First-principles data

ScIn3O6 (scandium indium oxide) (space group Pmn21, No. 31)
functional: r2SCAN meta-GGA
mean In–neighbor distance (7 nearest neighbors): 2.292 angstrom